Simulation summary

DD-r²SCAN predicts that F on O's site next to interstitial H in HfZrO4 in Pc (on the O site with 1 Hf + 2 Zr neighbours at a mean 2.11 Å, net spin 1 μB at charge +1 and 0 μB at charge 0, in a metastable form at charge 0) (remark: one charge is never the lowest (negative U); the host also self-traps holes; such values missed their lab check) has a vertical emission energy if radiative (hole capture at charge 0) of 4.26 eV.
r²SCAN+rVV10//rev-vdW-DF2 gives CH₃CH₂CH₂_ads → CH₃CHCH₂_ads + H_ads on aluminum-terminated NiAl(100) (remark: not checked against measurements) a reaction energy (each species adsorbed separately) of -0.35 eV.
rev-vdW-DF2 gives an ordered monolayer of the silanetriol C11H27NO3Si (O-H* + R-Si(OH)3 → O-Si(OH)2R* + H2O, R = 11-aminoundecyl) on (0001) face of beta-Si₃N₄ covered with 6.0 OH and 6.0 NH per nm² (remark: not checked against measurements; the silanes aren't cross-linked; the uncoated surface has a lower, rebuilt form; a small difference, which magnifies errors) a reaction energy per added molecule (on going from 2.00 to 4.00 per nm², negative if favourable) of -1.1 eV.
optB88-vdW//rev-vdW-DF2 gives the reaction Co2(CO)8(g) + SiH2Cl2(g) → Co2Si(s) + 8 CO(g) + 2 HCl(g) (remark: this method missed its lab check, putting depositions too far uphill) an electronic reaction energy of 6.60 eV, a reaction free energy with each gas at 1 bar (200 °C) of 0.73 eV, a reaction free energy with each gas at 1 bar (300 °C) of -0.39 eV and a reaction free energy with each gas at 1 bar (400 °C) of -1.50 eV.
transition-state theory on rev-vdW-DF2//r²SCAN+rVV10 gives the reaction O-H* + Pd(acac)2 → O-Pd(acac)* + Hacac (first ligand exchange) on α-cristobalite SiO₂(101) with a single-silanol density of 4.9 nm⁻² (cell area 1.63 nm²) (remark: r2SCAN+rVV10 missed its lab check on barriers; the products lie above the transition state) a log10 of the rate constant of crossing the barrier in s⁻¹ (from the adsorbed state, 100 °C) of -2.4, a log10 of the rate constant of crossing the barrier in s⁻¹ (from the adsorbed state, 200 °C) of 0.8, a log10 of the rate constant of crossing the barrier in s⁻¹ (from the adsorbed state, 300 °C) of 2.8 and a log10 of the rate constant of crossing the barrier in s⁻¹ (from the adsorbed state, 400 °C) of 4.2.
r²SCAN+rVV10 predicts that the band of the symmetric Rh-F stretch of F bonded to three Rh (one mode per cell) at the reacting site before the step F* + H* → HF (earlier: HF dissociates at a bond to H) on clean Rh(111) (1.0 nm² surface cell) (remark: such values missed their lab check in r2SCAN+rVV10) has a harmonic wavenumber of 366 cm-1 and a harmonic wavenumber with D in place of H of 366 cm-1.
RPBE ΔSCF on r²SCAN+rVV10 geometries predicts that a C atom (in C2H6Ga; bonded to 3 H and Ga; one of 2 alike) of the adsorbed product of the step N-H* + GaMe3 → N-GaMe2* + CH4 on TiN(111) with a full NH adlayer extending the nitrogen sublattice (areal coverage of 1.08 per square nanometer) (remark: its lab check passed, but had no case like this; an idealized termination; the product may have lower forms; the hole is probably overscreened in this small cell) has a core-level C 1s binding energy (from the Fermi level, calibrated to one measured line) of 284.42 eV.
HSE06-D3(BJ)//r²SCAN+rVV10 gives the ligand transfer F* + SiH4 → H* + SiH3F, which hands H to a top Hf atom (originally bonded to 5 F and 3 O) on fluorinated (1̄11) surface of monoclinic HfO₂ with 18.3 F atoms per nm² (1.31 nm² supercell) (remark: not checked against measurements; the starting site has a lower form; the surface is metastable, as it has a lower form) an adsorption energy before reaction (negative if bound) of -0.34 eV, a reaction energy (from the separated reactants to the adsorbed products, before desorption) of 0.67 eV and a reaction energy (from the separated reactants to the separated products, in the surface's lowest form found) of 0.52 eV.
binary-encounter-Bethe (BEB) theory on G0W0 levels//ωB97X-D3(BJ) gives gaseous AlMe(vinyl) (name: methyl(vinyl)aluminium) (remark: not checked against measurements) an electron-impact ionization rate coefficient (Maxwellian electrons, kT = 2 eV) of 7.6e-16 m³/s, an electron-impact ionization rate coefficient (Maxwellian electrons, kT = 3 eV) of 4.5e-15 m³/s, an electron-impact ionization rate coefficient (Maxwellian electrons, kT = 5 eV) of 2.3e-14 m³/s and an electron-impact ionization rate coefficient (Maxwellian electrons, kT = 10 eV) of 1e-13 m³/s.
r²SCAN ΔSCF gives W on Mo's site next to a vacancy of S in 2H-MoS2 in P63/mmc (2H polytype, at the measured lattice, charge 0, atom: S with 1 W at 2.38 Å and 2 Mo at 2.41 to 2.42 Å, 2.4 Å from the defect) (remark: such values missed their lab check, which had only other elements) a core-level S 2p binding-energy shift (relative to the perfect crystal) of 0.11 eV, an initial-state part of the S 2p shift (relative to the perfect crystal) of 0.09 eV and a final-state (screening) part of the S 2p shift (relative to the perfect crystal) of 0.02 eV.
transition-state theory on ωB97M-V//r²SCAN+rVV10 gives the reaction H2 → H* + H* (dissociative adsorption) on bare AlN(101̄0) surface (0.93 nm² supercell) (remark: r2SCAN+rVV10 missed its lab check on barriers) a log10 of the rate of crossing the barrier in s⁻¹ (from the gas at 1 Torr, per free site, 100 °C) of 4.8, a log10 of the rate of crossing the barrier in s⁻¹ (from the gas at 1 Torr, per free site, 200 °C) of 4.5, a log10 of the rate of crossing the barrier in s⁻¹ (from the gas at 1 Torr, per free site, 300 °C) of 4.3, a log10 of the rate of crossing the barrier in s⁻¹ (from the gas at 1 Torr, per free site, 400 °C) of 4.2, a log10 of the rate constant of crossing the barrier in s⁻¹ (from the adsorbed state, 100 °C) of 10.9 and a log10 of the rate constant of crossing the barrier in s⁻¹ (from the adsorbed state, 200 °C) of 11.1.
HSE06 gives Mn on Ga's site next to a vacancy of N in wurtzite GaN in P63mc (charge -1, spin 2, about C1 symmetry, nucleus: N with 4 Ga at 1.92 to 1.96 Å, 3.64 Å from the atom with the most spin) (remark: may be spin-contaminated) a principal ¹⁴N hyperfine value (smallest in size) of -3.93 MHz, a principal ¹⁴N hyperfine value (middle in size) of -4.12 MHz, a principal ¹⁴N hyperfine value (largest in size) of -4.68 MHz and a core-polarization part of the isotropic ¹⁴N hyperfine coupling of 0.17 MHz.
LDA gives zinc blende Al0.67Sc0.33N with C on 4.17% of the anion sites and O on 4.17% of the anion sites (cell and ions relaxed to zero stress, single Al₃₂Sc₁₆C₂N₄₄O₂ SQS cell) (remark: not checked against measurements) an energy relative to the wurtzite phase of 122.3 meV per formula unit.
HSE06-D3(BJ)//r²SCAN+rVV10 gives the reaction Cu* + Br* + PMe3(g) → Cu vacancy + CuBr(PMe3)(g) at a top Cu atom (originally bonded to 3 Br) on (110) CuBr surface (1.78 nm² supercell) (remark: not checked against measurements; the whole slab distorted, so it may not be the real surface) an overall reaction energy per atom removed of 0.84 eV.
r²SCAN on HSE06 geometries gives the Au–Mn complex (Au(Si)–Mnᵢ) in diamond cubic silicon (charge +1, spin 3/2, about C3v symmetry, nucleus: Au with 4 Si at 2.34 to 2.50 Å and 1 Mn at 2.57 Å, part of the defect, 2.57 Å from the atom with the most spin) (remark: may be spin-contaminated; sensitive to the k-mesh) a net spin on the atom (in its Voronoi cell) of -0.209 electrons.
RPBE predicts that germanium dangling bond with two Ge neighbors and one O neighbor, near the interface between Ge(001) and HfO₂ (0.4 Å into the Ge from interface 2, the lower (001) face of Ge against HfO2, total charge 0, reaction: Ge-H → bare Ge + H in a nearby bond) (remark: one path at one site in one model; not checked against measurements) has a forward barrier of 1.32 eV, a reverse barrier of 0.39 eV and a reaction energy (final less initial state) of 0.92 eV.
r²SCAN-D4/SMD//B3LYP-D4 gives Sn–O bond cleavage in SnF₃-OSn(OH)₃ (a cluster model of SnO₂) by H₂O₂ in aqueous solution with the reagent's O–O bond left intact (3 extra explicit H2O, [etchant] = 1 M, incoming ligand coordinates to the metal first) (remark: this method missed its lab check; the metal has fewer neighbors than in many solids, so may react far more easily than its film; the metal may hold too few waters; ωB97M-V's barriers on metals are below measured ones; forms with a further bridge, which can be much lower, were left out) a Gibbs energy barrier at 25 °C (largest rise from the reactants or any minimum reached first, even off the path) of 59.2 kJ/mol and a log10 of the Eyring rate per bond in s⁻¹ (25 °C, 1 mol/L of etchant) of 2.4.
LC-ωPBE-D3(BJ)/SMD//B3LYP-D4 predicts that the oxidation of the germanium model compound Ge(GeH₃)₂(OH)–GeH₃ at its Ge–Ge bond by the ClO⁻ anion in water (oxidation by a one-step mechanism, 1 mol dm⁻³ etchant, 3 explicit water molecules added) (remark: this method missed its lab check) has a Gibbs energy of the reactant complex relative to the separated reactants (25 °C) of 23.9 kJ/mol, a Gibbs energy of the transition state relative to the separated reactants (2 Ge-O bonds form, Ge-Ge breaks and O-Cl breaks, 25 °C) of 113.3 kJ/mol and a Gibbs energy of the product complex relative to the separated reactants (25 °C) of -325.7 kJ/mol.
HSE06-D3(BJ)//r²SCAN+rVV10 predicts that the reaction O-H* + (O)2GaMe* → (O)3Ga* + CH4 (later ligand exchange; following O-H* + GaMe3 → O-GaMe2* + CH4 and then O-H* + O-GaMe2* → (O)2GaMe* + CH4; the grafted Ga is bonded to two O and one OH of the surface) on hydroxylated α-Al₂O₃(0001) slab carrying 15.3 bridging OH groups per square nanometre (cell area 1.37 nm²) has a computed gap of the thin slab with its surface states (before the step) of 5.62 eV, a highest occupied level of the slab (before the step, relative to vacuum) of -6.43 eV, a lowest unoccupied level of the slab (before the step, relative to vacuum) of -0.81 eV, a computed gap of the thin slab with its surface states (at the transition state) of 5.61 eV, a computed gap of the thin slab with its surface states (after the step, with any gaseous product gone) of 5.79 eV and a highest occupied level of the slab (after the step, with any gaseous product gone, relative to vacuum) of -6.63 eV.
r²SCAN on HSE06 geometries gives Nb substituting for Ga (Nb(Ga)) in zinc-blende gallium phosphide in F4̄3m (charge +1, spin 1/2, about D2d symmetry, nucleus: Ga with 4 P at 2.35 to 2.41 Å, 3.88 Å from the atom with the most spin, mean of 4 alike) (remark: the isotropic part lacks core polarization; in a test radical the isotropic part was over 25% off the all-electron value) an isotropic ⁶⁹Ga hyperfine coupling a of 5.76 MHz and an axial ⁶⁹Ga hyperfine coupling b (A∥ = a + 2b) of -0.79 MHz.
LAK on r²SCAN geometries predicts that an O atom (bonded to 2 In and 2 Zn; 3.52 Å from the defect) at an O vacancy with one H 4.4 Å away (charge -1; as H on metal; the missing O was bonded to 3 In; the metals nearest to the vacant site are In at 1.5 Å, In at 2.2 Å, Ga at 2.5 Å, In at 2.7 Å and In at 3.5 Å) in a-In–Ga–Zn–O with cation ratio In:Ga:Zn = 3:1:2 (remark: such values missed their lab check; a learned potential made the glass; it may ionize in a larger cell; metals trap two of the electrons, and in HSE06 such forms are almost never as stable as charge +1; includes a lasting rearrangement of the glass) has a quadrupole coupling C_Q of ¹⁷O of 2.24 MHz.
r²SCAN on r²SCAN+rVV10 geometries gives a free-standing (100) film of 6 cation layers cut from polar orthorhombic (Pca21) HfO2 (polar axis c, 1×2 cell, bare, doped with 2 Nd for Hf and 1 O vacancy per 51 Å² cell, dopants in the second cation layer) (remark: the same calculation in r2SCAN+rVV10 missed its lab check; the doped film is only metastable; the doped film is only metastable with the dopants in the middle; includes a rearrangement of a face with the dopants in the middle) a segregation energy from the film's middle (negative if favorable) of -0.194 eV per Nd.
PBEsol on HSE06 geometries gives Fe substituting for Hf (Fe(Hf)) in hafnium silicate in I4₁/amd (charge 0, spin 3, about C1 symmetry, nucleus: Hf with 8 O at 2.07 to 2.29 Å, 3.83 Å from the atom with the most spin) (remark: the ground state is unsure; not a gapped ground state in this method) a net spin on the atom (in its Voronoi cell) of -0.006 electrons.
ωB97M-V/SMD//B3LYP-D4 predicts that the first transition state of Sc-O bond breaking in the aqueous etching of Sc₂O₃ by H₃PO₄ (modeled with the ScF₂(H₂O)-OSc(OH)₂(H₂O) cluster) (3 further explicit waters, etchant at 1 mol/L, a path on which the metal first binds the new group; at this point: Sc-O forms) has a Sc-O Wiberg bond order (bond to the leaving group) of 0.51, an intrinsic atomic orbital charge on the central Sc of 1.50 e, an intrinsic atomic orbital charge on the leaving O of -0.82 e and a Sc-O Wiberg bond order (forming bond) of 0.07.
r²SCAN+rVV10 gives the band of the O-H stretch of OH bonded to three Y (one mode per cell) at the reacting site after the step O-H* + MoO2Cl2 → O-MoO2Cl* + HCl on hydroxylated bixbyite Y₂O₃(111) surface with 3.1 bridging OH/nm² (1.9 nm² surface cell) (remark: not checked against measurements; the product may have lower forms) an infrared intensity (per cell, field normal to the surface) of 19 km/mol.
r2SCAN gives an O atom (of a hydroxyl; neighbours Zn at 2.03 Å (which has 4 O), In at 2.15 Å (6 O), In at 2.29 Å (6 O); H at 1.011 Å; 1.01 Å from the defect) at interstitial H (charge +1; as a hydroxyl; nearest metals In at 2.6 Å, Zn at 2.7 Å, In at 2.7 Å, Ga at 2.7 Å and In at 3.0 Å) in a-In–Ga–Zn–O with cation ratio In:Ga:Zn = 2:1:2 (remark: not checked against measurements; a learned potential made the glass; without the cell's charged background, about 0.2 eV higher per unit of positive charge; with the core hole its sign may differ) an initial-state O 1s binding-energy shift (relative to its element's mean in the defect-free film) of 0.64 eV and an initial-state O 1s binding-energy shift (relative to the same atom without the defect) of 1.53 eV.
transition-state theory with Eckart tunneling on ωB97M-V//ωB97X-D3(BJ) gives SiH₂INH₂ + NH₃ → SiH₂(NH₂)₂ + HI (gas-phase protonolysis) (remark: this method missed its lab check on rates; a lower saddle may exist) a log10 of the reaction probability per collision (100 °C, high-pressure limit) of -10.0, a log10 of the reaction probability per collision (200 °C, high-pressure limit) of -8.9, a log10 of the reaction probability per collision (300 °C, high-pressure limit) of -8.1 and a log10 of the reaction probability per collision (400 °C, high-pressure limit) of -7.6.
r²SCAN+rVV10 gives a C atom (bonded to H and 2 C, and to Ir of the surface) of intact adsorbed (1,5-cyclooctadiene)(ethylcyclopentadienyl)iridium on clean Ir(111) (areal coverage of 0.63 per square nanometer) (remark: partly dissociated, with a bond stretched by over 18%) a bond length C-H of 1.12 Å, a shortest bond length C-C of 1.49 Å, a longest bond length C-C of 1.52 Å, a bond length C-Ir (to the surface) of 2.14 Å and a height above the adsorbate-free surface's top heavy atom of 2.2 Å.
r²SCAN ΔSCF on r²SCAN+rVV10 geometries gives a surface F atom (bonded to 3 Zn; 3.0 Å below the adsorbate-free surface's top heavy atom; one of 2 alike) beside reacted HCl (split into Cl (on Zn) and H (on O)) on wurtzite ZnO(101̄0) bearing 11.9 F per nm² after fluorination (areal coverage of 0.75 per square nanometer) (remark: its lab check passed, but had no case like this; the surface is metastable, as it has a lower form; other products may be lower) a core-level F 1s binding energy (from the vacuum level of the adsorbate-free surface, calibrated to one measured line) of 691.22 eV.
r2SCAN gives an In atom (with a share of the trapped electrons; neighbours O at 2.09, 2.19, 2.21 and 2.57 Å; nearest metal In at 2.74 Å; 1.56 Å from the defect) at an O vacancy with one H 3.9 Å away (charge -1; as H on metal; the missing O was bonded to 2 In and 1 Ga; the metals nearest to the vacant site are In at 1.6 Å, In at 2.0 Å, In at 2.9 Å, In at 3.5 Å and Ga at 3.5 Å) in amorphous InGaZnO4 of low density (5.24 g/cm³) (remark: such values missed their lab check, which had only other elements; a learned potential made the glass; metals trap two of the electrons, and in HSE06 such forms are almost never as stable as charge +1) a quadrupole coupling C_Q of ¹¹⁵In of -348 MHz and a field-gradient asymmetry η of 0.09.
rev-vdW-DF2 predicts that an ordered monolayer of the sulfonic acid C4H10O3S (R-SO3H → RSO3* + H*, R = butyl, H* on a surface anion) on bare RuO₂(110) surface (2-molecule cell, 5.1 molecules/nm²) (remark: r2SCAN+rVV10's magnetism here may be an artefact; not every molecule is bonded to the surface; without spin, though the layer may be magnetic) has a number of gauche bonds in the tails of 0 per cell, a mean number of bonds to the surface of 1 per molecule and a mean bond length from the molecule's O to the surface's Ru of 2.08 Å.
HSE06 predicts that cation-codoped polar orthorhombic ZrO₂ containing Al (3.12% of cation sites) and V (3.12% of cation sites) (unstressed, one Zr₃₀AlVO₆₄ special quasi-random structure, single-domain, long axis labelled 1, positive 3 along the polarization relative to the fluorite parent phase) (remark: not checked against measurements) has an elastic constant C44 of 76 GPa, an elastic constant C55 of 57 GPa and an elastic constant C66 of 96 GPa.